First-principles data

Formula & Symmetry & Case & Theory & Remark & Result \\
\hline
W2Ga2Al2Si & C2/m & (31-1) surface & DFT (r2SCAN) & - & surface energy γ 1.66 J/m2 \\
Cu$_2$TiO$_4$F$_2$ & C2/c & without spin polarization & DFT (r2SCAN) & - & volume per atom 13.3 Å³ per atom \\
Mo$_4$CH$_2$ & Pbam & (100) surface & DFT (PBEsol) & - & WF 4.87 eV \\
SbCNS$_3$F$_6$ & P$\bar{1}$ & - & r²SCAN+rVV10 & the magnetic order is undecided & largest atomic magnetic moment 0.20 Bohr magnetons; saturation magnetization 0.06 T \\
CaNiMoO$_6$ & P$\bar{1}$ & - & r²SCAN+U & - & magnetic moment 0.00 Bohr magnetons per atom \\
BaMgSe$_2$ & Pnma & (001) surface & r²SCAN+rVV10 & - & surface energy γ 0.64 J/m2 \\
TiMoPt$_2$ & Pmma & - & DFT (r2SCAN) & - & largest atomic magnetic moment 0.38 Bohr magnetons; saturation magnetization 0.00 T; spin polarization ratio at the Fermi energy (absolute value) 0.00 %; E(lowest non-FM order) − E(FM) -17 meV per magnetic atom \\
BaZrSnO$_5$ & Pnma & - & DFT (r2SCAN) & - & magnetic moment 0.00 Bohr magnetons per atom \\